1. InAl3O6 (R3), neutral In-on-Al antisite (site 2 of 3), 40-atom cell, from the pure elements: DFT (PBEsol) (remark: doubtful) defect formation energy 4.27 eV
2. ordered Sn1.5Ge1.5N4 (R-3m), neutral nitrogen self-interstitial, 28-atom cell, chemical potentials of the pure elements: DFT (PBEsol) defect formation energy 3.32 eV
3. HfTi7Si8 (Pm), neutral H interstitial, 32-atom cell, from the pure elements: DFT (PBEsol) (remark: doubtful: it includes the strain energy of another functional's geometry) defect formation energy -0.02 eV
4. Pb2SnI6 (P-3m1), neutral Cu interstitial, 36-atom cell, from the pure elements: r²SCAN+rVV10 (remark: doubtful: it includes the strain energy of another functional's geometry) defect formation energy 2.18 eV
5. HfCoNiSi2 (C2/m), neutral nickel vacancy defect, 30-atom cell, chemical potentials of the pure elements: PET-OMat-S (machine-learned potential) defect formation energy 1.23 eV
6. Sr2Pt5Cd5 (Amm2), neutral Sr vacancy, 36-atom cell, from the pure elements: MACE-MPA-0 (machine-learned potential) defect formation energy 2.52 eV
7. laitakarite (Bi4Se3) (R-3m), neutral Bi vacancy (next to 3 Bi and 3 Se), 28-atom cell, Se-rich: MACE-MPA-0+D3(BJ) (machine-learned potential) defect formation energy 0.73 eV
8. W2SSe3 (P3m1), neutral Se vacancy (site 3 of 3), 24-atom cell, from the pure elements: PBE+D3(BJ) defect formation energy 3.04 eV
9. ordered ZnS0.5Se0.5 (P-4m2), neutral zinc vacancy defect, 32-atom cell, chemical potentials of the pure elements: DFT-LDA (remark: doubtful: it includes the strain energy of another functional's geometry) defect formation energy 3.65 eV
10. ordered Ge0.25Si0.75O2 (Cmmm), neutral germanium-on-silicon antisite defect (site 1 of 2), 24-atom cell, chemical potentials of the pure elements: DFT (PBEsol) defect formation energy 3.31 eV
11. ordered Ta0.5Nb0.5C (Pmma), neutral carbon vacancy defect (next to 4 Nb and 2 Ta), 32-atom cell, chemical potentials of the pure elements: DFT (r2SCAN) (remark: doubtful: it includes the strain energy of another functional's geometry) defect formation energy 0.18 eV
12. ordered Ge1.5Si1.5N4 (R3), neutral germanium vacancy defect, 28-atom cell, chemical potentials of the pure elements: PET-OMat-S (machine-learned potential) defect formation energy 7.83 eV
13. HfMoN2 (P-6m2), neutral molybdenum vacancy defect, 36-atom cell, chemical potentials of the pure elements: SevenNet-l3i5 (machine-learned potential) defect formation energy 0.84 eV
14. Na4Ag4SeSTe2 (I4mm), neutral Te vacancy, 24-atom cell, from the pure elements: DFT (PBEsol) defect formation energy 1.90 eV
15. TiP-type ZrAs (P63/mmc), neutral Zr vacancy, 32-atom cell, As-rich: PBE+rVV10L (remark: doubtful: it includes the strain energy of another functional's geometry) defect formation energy 0.68 eV
16. α-gallium(III) oxide (R-3c), neutral gallium vacancy defect, supercell size: 40 atoms, chemical potential limit: Ga-rich: PET-OMat-S (machine-learned potential) defect formation energy 8.56 eV
17. TiHfCN (P4/mmm), neutral carbon-on-nitrogen antisite defect, +0.5% biaxial epitaxial strain on (001) (ordered-phase indexing), 32-atom simulation cell, elemental phases as reference: PET-OMAD-S (machine-learned potential) defect formation energy 1.98 eV
18. GaAl2 (C2/c), neutral aluminum vacancy defect (site 2 of 2), supercell size: 36 atoms, chemical potential limit: Ga-rich: DFT (PBEsol) defect formation energy 0.41 eV
19. ordered Mg0.5Zn0.5O (R-3m), neutral oxygen vacancy defect (next to 6 Zn), 32-atom cell, chemical potentials of the pure elements: WC (remark: doubtful: it includes the strain energy of another functional's geometry) defect formation energy 5.03 eV
20. TaNb2C3 (P2/m), neutral tantalum vacancy defect, 24-atom cell, chemical potentials of the pure elements: DFT (r2SCAN) defect formation energy 4.65 eV
21. indium(III) arsenide (P3m1), neutral arsenic vacancy defect, in-plane strain: +2% biaxial, plane: (0001), cell size: 36 atoms, μ_In at the In-rich limit: AM05 (remark: doubtful: it includes the strain energy of another functional's geometry) defect formation energy 1.93 eV
22. In2AlSbAs2 (I-4m2), neutral aluminum vacancy defect, -3% biaxial epitaxial strain on (001) (ordered-phase indexing), 30-atom simulation cell, elemental phases as reference: DFT (PBEsol) (remark: doubtful: it includes the strain energy of another functional's geometry) defect formation energy 3.09 eV
23. ZrTaAlC (P-3m1), neutral Al vacancy, 32-atom cell, from the pure elements: PET-MAD-S 1.6 (machine-learned potential) defect formation energy 3.04 eV
24. ordered Si0.5Ge0.5 (Imm2), neutral silicon-on-germanium antisite defect (site 4 of 5), supercell size: 50 atoms, chemical potential limit: Ge-rich: DFT (PBE) defect formation energy -0.08 eV
25. Al2Cu (P-3m1), neutral Cu interstitial, 27-atom cell, Cu-rich: DFT (PBE) defect formation energy 1.51 eV
26. PtMoSe3Te (P3m1), neutral molybdenum vacancy defect, 24-atom cell, chemical potentials of the pure elements: SCAN (remark: doubtful: it includes the strain energy of another functional's geometry) defect formation energy 3.55 eV
27. TiWTaC3 (Imm2), neutral tungsten vacancy defect, 30-atom cell, chemical potentials of the pure elements: DFT (PBE) (remark: doubtful: it includes the strain energy of another functional's geometry) defect formation energy 2.92 eV
28. Li3AlGa2S3Se3 (Cm), neutral Al interstitial, 36-atom cell, from the pure elements: rVV10 defect formation energy 0.40 eV
29. silver gallium oxide (P3m1), neutral silver vacancy defect, 36-atom cell, chemical potentials of the pure elements: DFT (r2SCAN) defect formation energy 1.13 eV
30. Hf3Si3P8 (Imm2), neutral P interstitial, 28-atom cell, from the pure elements: DFT (r2SCAN) (remark: doubtful: it includes the strain energy of another functional's geometry) defect formation energy 1.71 eV
31. AlPSe4 (C2), neutral aluminum vacancy defect, 36-atom cell, chemical potentials of the pure elements: DFT (r2SCAN) (remark: doubtful: it includes the strain energy of another functional's geometry) defect formation energy 4.02 eV
32. TaMoCo6 (P4/mmm), neutral molybdenum vacancy defect, 32-atom cell, chemical potentials of the pure elements: DFT (PBE) defect formation energy 2.94 eV